a Ga dangling bond (backed by two As and one O) with Si in place of the Ga near the interface of Al2O3 on Ga-terminated GaAs(001) (0.7 Å into the GaAs from interface 1, its upper cation-terminated (001) face against Al2O3) was studied in r2SCAN meta-GGA (remark: one site in one model; not checked against measurements), where its passivation reaction energy (negative if exothermic) exchanging atoms with Si and α-Ga (Fermi level at mid-gap of GaAs) equals 0.62 eV.